Simulation summary

crystal, symmetry, case, theory, result
AlSnS2, I4/mcm, "(1 0 0) facet, 11.7-Å-thick slab", r2SCAN+SOC, surface energy 0.10 J/m^2
D88 Zr5Si3, -, "Fe substituting for Zr (8-fold site), 1 in every 20 substituted", r2SCAN, substitution energy 1.56 eV